{"formula": "LaRhNiSnAs", "sg": "P4/nmm", "case": "(100) surface, 12.8 Å film", "xc": "hybrid DFT (HSE06)", "remark": "doubtful: it includes the strain energy of another functional's geometry", "γ_surf [J m⁻²]": 1.03}
{"formula": "SrMgSn", "sg": "Pnma", "case": "(010) surface, 7.3 Å film", "xc": "DFT (r2SCAN)", "γ_surf [J m⁻²]": 0.84}